Calculated properties

gas-phase CF<sub>3</sub>CH<sub>2</sub>I fragmentation yielding CF<sub>3</sub> and CH<sub>2</sub>I, parent molecule: 1,1,1-trifluoro-2-iodoethane by ωB97M-V//ωB97X-D3(BJ) (remark: not checked against measurements) => bond dissociation energy at 0 K 4.18 eV
gas-phase Si(OH)<sub>4</sub> fragmentation yielding Si(OH)<sub>3</sub> and OH by r²SCAN-D4//ωB97X-D3(BJ) (remark: not checked against measurements) => bond dissociation energy at 0 K 5.60 eV
the gas-phase dissociation Se(iPr)Cl → SeCl + iPr by CCSD(T)//ωB97X-D3(BJ) (remark: not checked against measurements) => bond dissociation energy at 0 K 2.59 eV
cleavage of the GaBr<sub>2</sub>–I bond in gas-phase GaBr<sub>2</sub>I by PBE0-D3(BJ)//ωB97X-D3(BJ) (remark: not checked against measurements) => bond dissociation energy at 0 K 2.83 eV